Simulation summary

When a Zn atom (bonded to 4 O at 1.89 to 2.01 Å) in a-GaZnO (Ga:Zn = 1:1) (melt-quench model no. 4, without defects) is calculated with LAK on r2SCAN geometries (remark: such values missed their lab check; a learned potential made the glass), the ⁶⁷Zn quadrupolar coupling constant C_Q is -18.3 MHz.
When the aqueous cleavage of the Si-N bond of the silicon oxynitride cluster model Si(OSiH₃)(NH₂)₂-NHSiH₃ by two HF (associative reaction path, 1 M etchant as a preformed complex, 3 added explicit waters) is calculated with ωB97M-V/C-PCM//B3LYP-D4 (remark: this method missed its lab check; probably overstates the barrier, as another protonated group would leave first; another path, with a much lower barrier, may be taken instead; ωB97M-V's Si-N barriers are far below those from measured etch rates), the Gibbs energy of activation at 25 °C taken as the largest increase from the reactants or any preceding minimum is 26.7 kJ mol⁻¹ and the log10 of the per-bond transition state theory rate in s⁻¹ at 25 °C with 1 M preformed etchant complex is 8.1.
When vacancy-mediated migration of Rh in NbC (niobium carbide) in Fm-3m (Nb-substitutional, in a pair with V_Nb, rich limits at Δμ_i = 0 or zero vacancy formation energy, whichever is reached first, without other compounds) is calculated with optB86b-vdW on r2SCAN geometries (remark: the same calculation in r2SCAN missed its lab check; diffusion in real samples may be far faster), the Nb-rich activation energy for diffusion via equilibrium vacancies is 7.73 eV and the C-rich activation energy for diffusion via equilibrium vacancies is 7.61 eV.
When the gas-phase abstraction Ir(ethylcyclopentadienyl)(CO)2 + CH₃ → Ir(cyclo[C(CH₂CH₂)CHCHCHCH])(CO)₂ + CH₄ is calculated with PBE0-D3(BJ)//ωB97X-D3(BJ) (remark: the same calculation in ωB97M-V missed its lab check on activation energies), the H(TS) − H(separated reactants) at 298 K on the doublet (S = 1/2) surface is 39.0 kJ mol⁻¹.
When polar Pca2₁ Hf₀.₅Zr₀.₅O₂ containing Lu on 6.25% of cation sites together with compensating O-site vacancies on 1.56% of O sites (ε_xx = ε_yy = -2% referred to the polar phase's (001) plane, this phase's own lowest-energy orientation, one SQS realization, Hf₁₅Zr₁₅Lu₂O₆₃) is calculated with r2SCAN+rVV10, the ECN of O is 3.4 and the average first-shell bond length of O is 2.136 Å.
When the CH₃CH₂I* → C₂H₅* + I* step on an Ru(0001) slab with 3.1 Me-amd per nm² already adsorbed (1.59 nm² cell, Me-amd: N,N'-dimethylacetamidinate) is calculated with RPBE//rev-vdW-DF2 (remark: not checked against measurements), the reaction energy relative to isolated adsorbed species, without coadsorbate interactions is -1.04 eV.
We ran HSE06-D3(BJ)//r2SCAN+rVV10 on the reaction O-Zr(NMe2)3* + O → O-Zr(NMe2)2(NMeCH2)* + OH (hydrogen abstraction by a radical; following O-H* + Zr(NMe2)4 → O-Zr(NMe2)3* + HNMe2; the grafted Zr is bonded to one O and one OH of the surface) on α-cristobalite SiO₂(101) with 4.9 Q3 silanols (single Si-OH) per nm² (1.63 nm² simulation cell) (remark: not checked against measurements; the starting surface has a lower form) and found that its reaction energy ΔE, separated reactants → separated products, at the most favorable site found is -0.65 eV.
When EtCp/Ir(100) (periodic surface cell of 1.86 square nanometres) is calculated with r2SCAN+rVV10//rev-vdW-DF2 (remark: not checked against measurements), the average formation energy per adsorbate with respect to CH₄ and H₂ gases, 0.5 adsorbates/nm² is 4.36 eV, the average formation energy per adsorbate with respect to CH₄ and H₂ gases, 1.1 adsorbates/nm² is 4.41 eV, the average formation energy per adsorbate with respect to CH₄ and H₂ gases, 1.6 adsorbates/nm² is 4.45 eV, the average formation energy per adsorbate with respect to CH₄ and H₂ gases, 2.1 adsorbates/nm² is 4.50 eV and the average formation energy per adsorbate with respect to CH₄ and H₂ gases, 2.7 adsorbates/nm² is 4.59 eV.
When the reaction C2H5* + H* → C2H6(g) (recombinative desorption) at two top atoms that face each other across a trough (Ga-C2H5 and Sb-H) on otherwise uncovered (110) surface of GaSb (1.58 nm² simulation cell) is calculated with transition-state theory on HSE06-D3(BJ)//r2SCAN+rVV10 (remark: r2SCAN+rVV10 missed its lab check on barriers), the log10 k (k in s⁻¹) at 400 °C is 5.0, the log10 k (k in s⁻¹) at 550 °C is 6.4 and the log10 k (k in s⁻¹) at 700 °C is 7.4.
We ran r2SCAN on HSE06 geometries on the (Fᵢ–Ca_Ga) defect complex in α-gallium nitride (charge -1, spin 1/2, about C1 symmetry, nucleus: N with 3 Ga at 1.89 to 2.04 Å and 1 Ca at 2.40 Å, with the most spin) and found that its ¹⁴N nuclear quadrupole coupling constant is 3.88 MHz and its ∫(ρ↑ − ρ↓) dV over the atom's Voronoi cell is 0.745 electrons.
When an O atom (bonded to 1 In and 2 Ga; 2.44 Å from the defect) at an O vacancy (charge +2; the missing O was bonded to 1 In, 2 Ga and 1 Zn; nearest metals In at 2.3 Å, Zn at 2.4 Å, Ga at 2.6 Å, Ga at 2.7 Å and Ga at 3.1 Å) in amorphous In-Ga-Zn oxide (In:Ga:Zn = 3:2:1) is calculated with HSE06 on r2SCAN geometries (remark: such values missed their lab check; a learned potential made the glass), the nuclear quadrupole coupling constant C_Q of ¹⁷O is 5.10 MHz.
We ran DFT (r2SCAN) on substitutional Ga on an Hf site near the amorphous HfO₂/amorphous In₃GaZn₂O₈ interface (0.7 Å deep in the a-HfO₂ layer measured from interface 2, bonded to 8 O) (remark: one site in one model; the glass itself may hold the carrier; the same calculation in HSE06 missed its lab check) and found that its E(0/-1) − E_V, with E_V of amorphous In₃GaZn₂O₈ is 0.34 eV.
We ran PBEsol at r2SCAN's lattice on interstitial Si in 3C-SiC in F-43m (3C polytype, charge +3, Td symmetry, atom: the defect's Si, with 4 C and 6 Si as neighbours) and found that its Einstein wavenumber ν̃_E in the stiffest direction with the remaining atoms held fixed is 545 cm⁻¹.
We ran HISS on a Cr_In center in zinc-blende indium phosphide in F-43m (total magnetization (μB): 3 for q = 0, 4 for q = -1) and found that its mass-weighted displacement ΔQ between charge states 0 and -1 is 2.45 amu^½ Å and its largest shift in atomic position between the relaxed 0 and -1 charge states is 0.13 Å.
We ran r2SCAN with semicore states on an In atom (bonded to 5 O at 2.05 to 2.58 Å) in amorphous In-Zn oxide (In:Zn = 1:1) (defect-free, quenched sample 7) (remark: such values missed their lab check, which had only other elements; a learned potential made the glass) and found that its QCC C_Q for In-115 is -172 MHz.
We ran RPBE//rev-vdW-DF2 on the reaction CH3NCH* → CH3NC* + H* on Ni(111) and found that its activation barrier relative to the adsorbed reactant is 0.69 eV.